First-principles data

Compound; System; Theory; Theoretical direct band gap [eV]
In₂SeS; sheet; HSE06@PBE; 2.695
cubic perovskite CaCsF₃; -; DFT-PBEsol; 7.112